Computed values

crystal	symmetry	method	shear modulus (VRH average) [GPa]	VRH-averaged elastic modulus E [GPa]	elastic constant C11 [GPa]	elastic constant C12 [GPa]	elastic constant C13 [GPa]	elastic constant C33 [GPa]
W2ReO9	P4/mmm	PET-OMat-S (machine-learned potential)	127.9	322.2	601.0	27.58	38.98	597.5